Simulation summary

phase III potassium nitrate, at 16 GPa by PET-MAD-S 1.6+D3(BJ) (machine-learned potential) -> average κL at room temperature 5.540 W/m·K, phonon thermal conductivity perpendicular to the c-axis at room temperature 6.348 W/m·K, lattice thermal conductivity κL along c at room temperature 3.925 W/m·K, lattice thermal conductivity (κxx + κyy + κzz)/3 at room temperature with one isotope per element 5.556 W/m·K; vs measured: KNO3 (Pnma) at ambient pressure: thermal conductivity 2.1 W/(m K) (273 K, sample pressed at 8000 atm)
Nowotny–Juza lithium zinc phosphide by PBEsol (remark: doubtful) -> average κL at room temperature 9.683 W/m·K, lattice thermal conductivity (κxx + κyy + κzz)/3 at room temperature with one isotope per element 9.893 W/m·K